gaseous Ti(OMe)2, name: dimethoxotitanium by binary-encounter-Bethe (BEB) theory on Hartree-Fock orbitals with an ωB97M-V threshold (remark: not checked against measurements; Hartree-Fock's electronic state may differ from DFT's) => Maxwellian electron-impact ionization rate coefficient at Te = 2 eV 6.5e-16 m³/s, Maxwellian electron-impact ionization rate coefficient at Te = 3 eV 3.5e-15 m³/s, Maxwellian electron-impact ionization rate coefficient at Te = 5 eV 1.8e-14 m³/s, Maxwellian electron-impact ionization rate coefficient at Te = 10 eV 8.5e-14 m³/s
adsorbate-free Co (0001) facet, C atom (bonded to 2 H, O and C) of intact adsorbed EtOH, at a coverage of 1.19/nm² by r2SCAN ΔSCF on r2SCAN+rVV10 geometries (remark: not checked against measurements) => core-level C 1s binding-energy shift (relative to C bonded to 2 H, O and C in gaseous EtOH, after adding the adsorbate-free surface's work function) -0.74 eV, initial-state part of the C 1s shift (relative to C bonded to 2 H, O and C in gaseous EtOH, after adding the adsorbate-free surface's work function) 1.55 eV, final-state (screening) part of the C 1s shift (relative to C bonded to 2 H, O and C in gaseous EtOH, after adding the adsorbate-free surface's work function) -2.29 eV
Σ17(334)[1-10] symmetric tilt interface in a bicrystal of fcc Ir by PBEsol + Landauer transport (remark: the same calculation in r2SCAN missed its lab check) => RA 0.424 fΩ m², mean electron reflectance 45.2 %, Landauer conductance per unit area 1.065 ×10¹⁵ S/m²
Si(OEt)4 adsorbed on α-cristobalite SiO2(101) with 4.9 single silanols per nm², intact molecule, surface coverage 0.61 nm^-2 by r2SCAN+rVV10 => net Bader charge of the adsorbate 0.07 e, shift in the local vacuum level above the surface upon adsorption -0.91 eV